Calculations on HfAs$_2$O$_6$F$_2$ [P$\bar{3}$m1, trigonal] with rVV10 yield an average electron effective mass of 0.49 m0.

With DFT-LDA, we obtain for KGaSnSeS$_3$ [P1, triclinic] an average electron effective mass of 0.34 m0.

With GGA-PBEsol, we obtain for Sc$_2$In$_2$AlN$_5$ [R$\bar{3}$m, rhombohedral] an average electron effective mass of 0.43 m0.

Calculations on Hf2TiSiC4 [P3m1] with r²SCAN yield an average electron effective mass of 0.54 m0.

With BLYP, we obtain for Pb2Zn2SeSTe2 [Pm] an average electron effective mass of 0.18 m0.

With GGA-PBEsol, we obtain for Sr$_2$Ca$_4$GeO$_8$ [I4/mmm, tetragonal] an average electron effective mass of 0.40 m0.

Calculations on CaS$_2$ [I4/mcm, tetragonal] with rMS-RPBEl yield an average electron effective mass of 0.56 m0.

Calculations on Pb3Ta2O8 [R-3m] with GGA-PBEsol yield an average electron effective mass of 1.33 m0.

Calculations on In$_2$S$_2$Se [Imm2, orthorhombic] with r²SCAN yield an average electron effective mass of 0.19 m0.

With MS1, we obtain for Ca$_4$TeO$_3$ [Pm$\bar{3}$m, cubic] an average electron effective mass of 0.50 m0.

Calculations on Cs$_2$Rb$_2$Au$_2$AsP [Pm, monoclinic] with r²SCAN (remark: doubtful) yield an average electron effective mass of 0.48 m0.

With DFT-LDA, we obtain for TePBr [P3m1] an average electron effective mass of 0.22 m0.

With vdW-DF3-opt1, we obtain for InAl4SbAs4 [R3m] an average electron effective mass of 0.07 m0.

Calculations on Ba$_2$AlBiO$_6$ [Fm$\bar{3}$m, cubic] with HSE yield an average electron effective mass of 0.19 m0.

Calculations on RbIrSe$_2$ [R$\bar{3}$m, rhombohedral] with HSE yield an average electron effective mass of 0.30 m0.

Calculations on InGaAlAs$_3$ [P3m1, trigonal] with N12 (remark: doubtful: the gap is so narrow that the bands may be inverted) yield an average electron effective mass of 0.03 m0.

Calculations on Ga$_2$Al$_2$PSbAs$_2$ [Fmm2, orthorhombic] with HSE yield an average electron effective mass of 0.15 m0.

Calculations on HfSn2GeO8 [Imm2] with GGA-PBEsol yield an average electron effective mass of 0.26 m0.

Calculations on Ga$_3$PAsSb [Cm, monoclinic] with r²SCAN yield an average electron effective mass of 0.06 m0.

With mBEEF, we obtain for Sn$_4$Se$_5$S$_3$ [Cm, monoclinic] an average electron effective mass of 0.40 m0.

With HSE, we obtain for NaBaLaBr$_6$ [P3, trigonal] (remark: doubtful) an average electron effective mass of 1.28 m0.

Calculations on RbBaF3 [R3c] with TASK yield an average electron effective mass of 0.57 m0.

Calculations on Li$_2$CdSiSeS$_2$Te [P1, triclinic] with GGA-PBEsol yield an average electron effective mass of 0.22 m0.

With HISS, we obtain for MgAg2SiS4 [I-4] an average electron effective mass of 0.26 m0.